1. SiHF2(a) → SiHF(a) + F(a) on the Si-terminated (111) face of TiSi2, Strukturbericht C54: harmonic transition-state theory on optB88-vdW//rev-vdW-DF2 (remark: the same calculation in rev-vdW-DF2 missed its lab check on barriers) base-10 logarithm of the forward reaction rate constant in s⁻¹ at 200 °C 8.4, base-10 logarithm of the forward reaction rate constant in s⁻¹ at 300 °C 9.1, base-10 logarithm of the forward reaction rate constant in s⁻¹ at 400 °C 9.6, log10(k_rev/s⁻¹) at 300 °C, per site at unit coverages 10.8
2. gaseous AlCl3(PH3): PBE0-D3(BJ) Al-Cl bond distance, center to ligand 2.105 Å, Al-P bond distance, center to ligand 2.474 Å, central Al atomic charge from intrinsic atomic orbitals 0.86 e, Bader charge of the central Al atom 2.40 e